| Formula | Symmetry | Theory | Result |
|---|---|---|---|
| Ir6CrV3 | P2_1/m, No. 11 | r2SCAN | V 3d PDOS per atom integrated over occupied states 3.9; band center ε_3d − E_F of occupied V states -2.09 eV; Cr 3d PDOS per atom integrated over occupied states 5.0; band center ε_3d − E_F of occupied Cr states -2.21 eV; Ir 5d PDOS per atom integrated over occupied states 7.9; band center ε_5d − E_F of occupied Ir states -3.58 eV |
| C24H28F10N2O6 | P-1, No. 2 | r2SCAN+rVV10 | C 2p PDOS per atom integrated over occupied states 2.5; centre of gravity of the occupied C 2p states with respect to the top of the valence band -6.22 eV; H 1s PDOS per atom integrated over occupied states 0.7; centre of gravity of the occupied H 1s states with respect to the top of the valence band -5.91 eV; O 2p PDOS per atom integrated over occupied states 4.4; centre of gravity of the occupied O 2p states with respect to the top of the valence band -4.19 eV |
| GaNiNd3S7 | P6_3, No. 173 | r2SCAN | S 3p PDOS per atom integrated over occupied states 4.7; centre of gravity of the occupied S 3p states with respect to the top of the valence band -2.28 eV |
| Ca3La2Si4 | Pnma | r2SCAN | La 5d PDOS per atom integrated over occupied states 2.1; centre of gravity of the occupied La 5d states with respect to the top of the valence band -1.99 eV; La 4f PDOS per atom integrated over occupied states 0.2; centre of gravity of the occupied La 4f states with respect to the top of the valence band -1.22 eV; Si 3p PDOS per atom integrated over occupied states 3.5; centre of gravity of the occupied Si 3p states with respect to the top of the valence band -1.79 eV |
| Heusler Cu2TiIn | Fm-3m | r2SCAN | In 5p PDOS per atom integrated over occupied states 3.0; band center ε_5p − E_F of occupied In states -3.61 eV |
| C22H32Na2O16 | P-1, No. 2 | r2SCAN+rVV10 | H 1s PDOS per atom integrated over occupied states 0.5; centre of gravity of the occupied H 1s states with respect to the top of the valence band -5.99 eV; C 2p PDOS per atom integrated over occupied states 2.7; centre of gravity of the occupied C 2p states with respect to the top of the valence band -4.44 eV; O 2p PDOS per atom integrated over occupied states 4.9; centre of gravity of the occupied O 2p states with respect to the top of the valence band -3.32 eV |
| MoWSc2C3 | Cm, No. 8 | r2SCAN | C 2p PDOS per atom integrated over occupied states 3.3; band center ε_2p − E_F of occupied C states -3.86 eV |
| Ga3Rh2NiHf3 | P-62m, No. 189 | r2SCAN | Hf 5d PDOS per atom integrated over occupied states 2.9; band center ε_5d − E_F of occupied Hf states -2.68 eV; Ni 3d PDOS per atom integrated over occupied states 8.8; band center ε_3d − E_F of occupied Ni states -2.05 eV; Rh 4d PDOS per atom integrated over occupied states 8.2; band center ε_4d − E_F of occupied Rh states -3.12 eV |
| KLuC2O6 | C2/c, No. 15 | r2SCAN | C 2p PDOS per atom integrated over occupied states 1.4; centre of gravity of the occupied C 2p states with respect to the top of the valence band -6.02 eV; O 2p PDOS per atom integrated over occupied states 4.8; centre of gravity of the occupied O 2p states with respect to the top of the valence band -3.18 eV |
| YZr2Pb | Cmcm | r2SCAN | Pb 6p PDOS per atom integrated over occupied states 3.3; band center ε_6p − E_F of occupied Pb states -2.15 eV |
| BaCa2YPd | P4/mmm | r2SCAN | Ba 5p PDOS per atom integrated over occupied states 6.0; band center ε_5p − E_F of occupied Ba states -14.47 eV; Y 4d PDOS per atom integrated over occupied states 2.1; band center ε_4d − E_F of occupied Y states -1.21 eV; Pd 4d PDOS per atom integrated over occupied states 9.5; band center ε_4d − E_F of occupied Pd states -3.49 eV |
| Sn4Cu2Ba3 | C2/m, No. 12 | r2SCAN | Ba 5p PDOS per atom integrated over occupied states 6.0; band center ε_5p − E_F of occupied Ba states -13.71 eV; Cu 3d PDOS per atom integrated over occupied states 9.8; band center ε_3d − E_F of occupied Cu states -2.69 eV; Sn 5s PDOS per atom integrated over occupied states 1.6; band center ε_5s − E_F of occupied Sn states -7.08 eV |
| CuIrNi2Sc4 | R-3m, No. 166 | r2SCAN | Cu 3d PDOS per atom integrated over occupied states 9.7; band center ε_3d − E_F of occupied Cu states -3.43 eV |
| RuCoMg2P2 | Ibam, No. 72 | r2SCAN | Co 3d PDOS per atom integrated over occupied states 8.0; band center ε_3d − E_F of occupied Co states -2.22 eV; Ru 4d PDOS per atom integrated over occupied states 7.6; band center ε_4d − E_F of occupied Ru states -3.19 eV; P 3p PDOS per atom integrated over occupied states 4.1; band center ε_3p − E_F of occupied P states -4.94 eV |
| Al3FeY10 | P6_3/mmc, No. 194 | r2SCAN | Y 4d PDOS per atom integrated over occupied states 2.0; band center ε_4d − E_F of occupied Y states -1.19 eV; Fe 3d PDOS per atom integrated over occupied states 6.9; band center ε_3d − E_F of occupied Fe states -1.81 eV; Al 3p PDOS per atom integrated over occupied states 2.4; band center ε_3p − E_F of occupied Al states -1.83 eV |
| Ga2Pd2Hf | Pmmn, No. 59 | r2SCAN | Hf 5d PDOS per atom integrated over occupied states 2.9; band center ε_5d − E_F of occupied Hf states -2.46 eV; Pd 4d PDOS per atom integrated over occupied states 9.2; band center ε_4d − E_F of occupied Pd states -3.59 eV; Ga 4s PDOS per atom integrated over occupied states 1.1; band center ε_4s − E_F of occupied Ga states -6.81 eV |
| ErFeO3 orthoferrite | - | r2SCAN+U | Er 5d PDOS per atom integrated over occupied states 1.2; centre of gravity of the occupied Er 5d states with respect to the top of the valence band -3.17 eV; Fe 3d PDOS per atom integrated over occupied states 5.7; centre of gravity of the occupied Fe 3d states with respect to the top of the valence band -5.44 eV; O 2p PDOS per atom integrated over occupied states 5.1; centre of gravity of the occupied O 2p states with respect to the top of the valence band -2.53 eV |
| double perovskite CrSr2SbO6 | I4/m, No. 87 | r2SCAN+U | Cr 3d PDOS per atom integrated over occupied states 4.1; centre of gravity of the occupied Cr 3d states with respect to the top of the valence band -2.26 eV; Sb 5s PDOS per atom integrated over occupied states 0.6; centre of gravity of the occupied Sb 5s states with respect to the top of the valence band -8.64 eV; Sb 5p PDOS per atom integrated over occupied states 1.0; centre of gravity of the occupied Sb 5p states with respect to the top of the valence band -5.45 eV |
| RhGd | Pm-3m, No. 221 | r2SCAN | Gd 5d PDOS per atom integrated over occupied states 2.0; band center ε_5d − E_F of occupied Gd states -2.56 eV; Gd 4f PDOS per atom integrated over occupied states 7.1; band center ε_4f − E_F of occupied Gd states -4.99 eV; Rh 4d PDOS per atom integrated over occupied states 8.4; band center ε_4d − E_F of occupied Rh states -2.43 eV |
| Mg3CuGa2 | Pnma | r2SCAN | Cu 3d PDOS per atom integrated over occupied states 9.8; band center ε_3d − E_F of occupied Cu states -3.55 eV; Ga 4s PDOS per atom integrated over occupied states 1.6; band center ε_4s − E_F of occupied Ga states -6.39 eV; Ga 4p PDOS per atom integrated over occupied states 3.3; band center ε_4p − E_F of occupied Ga states -2.67 eV |
| GaSrGe | P-6m2, No. 187 | r2SCAN | Ga 4s PDOS per atom integrated over occupied states 1.1; band center ε_4s − E_F of occupied Ga states -7.51 eV; Ga 4p PDOS per atom integrated over occupied states 2.6; band center ε_4p − E_F of occupied Ga states -3.34 eV; Ge 4s PDOS per atom integrated over occupied states 1.3; band center ε_4s − E_F of occupied Ge states -9.40 eV |
| In2CdAg2 | C2/m, No. 12 | r2SCAN | In 5p PDOS per atom integrated over occupied states 2.4; band center ε_5p − E_F of occupied In states -3.28 eV |
| La5PtAg4 | P4/mmm | r2SCAN | La 5d PDOS per atom integrated over occupied states 2.2; band center ε_5d − E_F of occupied La states -1.95 eV; La 4f PDOS per atom integrated over occupied states 0.2; band center ε_4f − E_F of occupied La states -1.75 eV; Pt 5d PDOS per atom integrated over occupied states 8.9; band center ε_5d − E_F of occupied Pt states -3.32 eV |
| SnIrNiMg | I-4m2, No. 119 | r2SCAN | Ni 3d PDOS per atom integrated over occupied states 9.0; band center ε_3d − E_F of occupied Ni states -1.93 eV; Ir 5d PDOS per atom integrated over occupied states 8.4; band center ε_5d − E_F of occupied Ir states -2.96 eV; Sn 5s PDOS per atom integrated over occupied states 1.4; band center ε_5s − E_F of occupied Sn states -8.93 eV |